Compound	Case	Theory	Remark	Distance from the attacked Al to the leaving O [Å]	Distance from the attacked Al to the molecule's F [Å]	Distance from the molecule's F to the transferred H [Å]	Distance from the leaving O to the transferred H [Å]
HfAl₂O₅ (amorphous)	reaction Al-O + HF → Al-F + H-O of one molecule with one Al-O bond, in the product formed at one 1.85 Å bond chosen for its low-lying saddle point, between the attacked Al (bonded to 5 O) and the leaving O (bonded to 3 Al, at 95° and 125° to the bond)	r²SCAN+rVV10	a learned potential made the glass; other bonds change too; the molecule falls apart with no barrier; the attacked bond doesn't fully break	1.94	1.90	2.24	0.98
Zr₂Al₂O₇ (amorphous)	reaction Al-O + HF → Al-F + H-O of one molecule with one Al-O bond, at one 1.85 Å bond picked as typical, with the attacked Al bonded to 6 O, and the leaving O to 2 Al and 1 Zr at angles of 111° and 114° to the bond, in the product	r²SCAN+rVV10	a learned potential made the glass; other bonds change too; the molecule falls apart with no barrier; the attacked bond doesn't fully break	1.94	1.86	2.29	1.01